Calculated properties

a mean-field microkinetic model on rev-vdW-DF2 (worse than guessing on published processes) predicts that thermal ALD of Ru on Ru(10-11) from Ru(2,3-dimethylbutadiene)(CO)3, followed by H2 (doses: 10 Pa for 2 s then 100 Pa for 10 s, with 5 s purges, dmbd: 2,3-dimethylbutadiene) (remark: this model missed its lab check; the precursor already loosens a ligand as it lands; the model has no sink for the precursor's carbon, so any that stays limits growth; no growth of Ru, with solid C favoured; that may be false, as this functional puts deposition too far uphill) has a net Ru growth per cycle (100 °C) of 0.00 atoms/nm².